{"formula": "B-Ta2O5", "case": "As-for-O substitution, 8f Wyckoff site, 2 Ta neighbours, mean distance 1.92 Å", "xc": "r2SCAN meta-GGA", "closest arsenic–oxygen distance, charge state +7 [Å]": 1.79, "off-center displacement of As (charge state +7) [Å]": 2.11}